Computed values

Q: What does DFT-r2SCAN give for an OsMo₃Ta₄(001) slab [Pmmm, #47]?
A: The surface energy per unit area is 3.00 J m-2.

Q: What does DFT-r2SCAN give for a Ni₉Zr₈Si₇(201̄) slab [Cm, #8] (NSP calculation)?
A: The surface energy per unit area is 2.00 J m-2.